Simulation summary

r2SCAN+U with 3 eV on V run on SrBi6V4O20 (space group P-1, #2), element: O, u: V 3 finished: surface V_O formation energy = 2.98 eV